DFT results

Task: estimate the r2SCAN+U+rVV10 result for CrCl3·6H2O [C2/c].
Answer: energy above hull 0.0 meV/atom and density 1.96 g/cm³
In experiments on it, the density is 1.836 g/cm³ ([Cr(H2O)4Cl2]Cl·2H2O isomer).

Task: estimate the r2SCAN+rVV10 result for LaSnSb2 [P4/nmm].
Answer: nearest neighbours (Sb–Sb) 3.14 Å, nearest neighbours (Sn–Sn) 3.14 Å and nearest neighbours (La–Sb) 3.23 Å

Task: estimate the r2SCAN meta-GGA result for Sr2Pt4Zn3Sn [P-4m2].
Answer: interband ε2 (3 eV) 7.9 and interband ε2 (5 eV) 5.7

Task: estimate the r2SCAN+U result for ErCrO4 [I4122].
Answer: electrons per atom (filled shells, Er 5d) 1.1, band centre from the valence band top (filled shells, Er 5d) -4.70 eV, electrons per atom (filled shells, Cr 3d) 3.9, band centre from the valence band top (filled shells, Cr 3d) -4.98 eV, electrons per atom (filled shells, O 2p) 4.8 and band centre from the valence band top (filled shells, O 2p) -4.09 eV

Task: estimate the r2SCAN meta-GGA result for Rb3YSb2O6 [P-3m1].
Answer: electron density of states mass 1.5 m_e, effective density of conduction states at 300 K 4.4e+19 per cm³, distance to the next conduction band 0.85 eV, hole mass 1.3 m_e, hole density of states mass 1.2 m_e and effective density of valence states at 300 K 3.3e+19 per cm³

Q: What does r2SCAN meta-GGA give for Sc8PdAu2 [C2/m]?
A: The states at the Fermi level per eV per atom of its element (Sc 3d) is 0.47, the states at the Fermi level per eV per atom of its element (Pd 4d) is 0.21 and the states at the Fermi level per eV per atom of its element (Au 5d) is 0.055.

Q: What does r2SCAN+rVV10 shifted to the HSE06 gap give for C20H19NO4S [P1]?
A: The refractive index at long wavelengths is 1.74, the electronic permittivity is 3.02, the refractive index at 589 nm is 1.78, the birefringence at long wavelengths is 0.230, the birefringence at 589 nm is 0.255 and the Abbe number is 26.

Task: estimate the r2SCAN+U result for Ra2La2NiW2O12 [R-3m].
Answer: sizes of spin moments (with spin-orbit coupling, Ni) 1.70 μB and net spin moment (with spin-orbit coupling) 2.00 μB per formula unit

Task: estimate the r2SCAN meta-GGA result for Ti3Mo2Au [P4/mmm].
Answer: permittivity at 633 nm (ε1) 0.81 and permittivity at 633 nm (ε2) 23

Task: estimate the r2SCAN+rVV10 result for Y2SnSe [R-3m].
Answer: formation energy -1.5 eV/atom

Task: estimate the r2SCAN+U result for Na2VOF4 [C2/c].
Answer: elastic constant (C46) 1.8 GPa

Task: estimate the r2SCAN+rVV10 result for BaEuMnS3 [Cmcm].
Answer: spin polarisation of current 100 %